Simulation summary

Crystal & Space group & System & experiment & Functional & Calculated band-gap energy [eV] \\
\hline
(110)-oriented lanthanum monoxide surface & Fm3̄m & 3.6 Å film & bulk LaO (NaCl type, Fm-3m): band gap 0 eV (metallic, no gap) & GGA-PBE & 0.0 \\